With HSE06 with spin-orbit coupling where it matters, averaged at 300 K, over all directions, we obtain for spinel Y2CdSe4 in Fd-3m an average hole effective mass (HSE06) of 0.77 m0.
Calculations on PtGeS in Pca21 with HSE06 with spin-orbit coupling where it matters, averaged at 300 K, over all directions yield an average hole effective mass (HSE06) of 0.43 m0.
With HSE06 with spin-orbit coupling where it matters, averaged at 300 K, over all directions, we obtain for Ba2MgAsP in Cmc21 an average hole effective mass (HSE06) of 0.75 m0.
With HSE06 with spin-orbit coupling where it matters, averaged at 300 K, over all directions, we obtain for Sn2Sb2Te5 in P-3m1 an average hole effective mass (HSE06) of 0.31 m0.
Calculations on Ag2MgSiS4 in I-42m with HSE06 with spin-orbit coupling where it matters, averaged at 300 K, over all directions yield an average hole effective mass (HSE06) of 1.34 m0.
Calculations on Cu4CdZnSn2S8 in P-42m with HSE06 with spin-orbit coupling where it matters, averaged at 300 K, over all directions yield an average hole effective mass (HSE06) of 0.88 m0.
With HSE06 with spin-orbit coupling where it matters, averaged at 300 K, over all directions, we obtain for MgHg2CdSe4 in I-42m an average hole effective mass (HSE06) of 0.78 m0.
Calculations on Ca3Al2P4 in C2/c with HSE06 with spin-orbit coupling where it matters, averaged at 300 K, over all directions yield an average hole effective mass (HSE06) of 0.41 m0.
With HSE06 with spin-orbit coupling where it matters, averaged at 300 K, over all directions, we obtain for BaCdP in C2/m an average hole effective mass (HSE06) of 1.41 m0.
Calculations on AgCuHgSiSe4 in I-4 with HSE06 with spin-orbit coupling where it matters, averaged at 300 K, over all directions yield an average hole effective mass (HSE06) of 0.87 m0.
Calculations on NaInS2 in R-3m (carriers: holes) with HSE06 with spin-orbit coupling where it matters, averaged at 300 K yield an average hole effective mass (HSE06) of 0.91 m0.
Calculations on pyrite-type ruthenium diselenide with HSE06 with spin-orbit coupling where it matters, averaged at 300 K, over all directions yield an average hole effective mass (HSE06) of 2.70 m0.
With HSE06 with spin-orbit coupling where it matters, averaged at 300 K, over all directions, we obtain for Ba2SiTe4 in P21/m an average hole effective mass (HSE06) of 0.46 m0.
Calculations on HgAu2SnSeS3 in Cm with HSE06 with spin-orbit coupling where it matters, averaged at 300 K, over all directions yield an average hole effective mass (HSE06) of 0.67 m0.
Calculations on ordered In0.25Ga0.75N in Cm with HSE06 with spin-orbit coupling where it matters, averaged at 300 K, over all directions yield an average hole effective mass (HSE06) of 1.06 m0.
With HSE06 with spin-orbit coupling where it matters, averaged at 300 K, over all directions, we obtain for ZnIn2SnP4 in I-42m an average hole effective mass (HSE06) of 0.53 m0.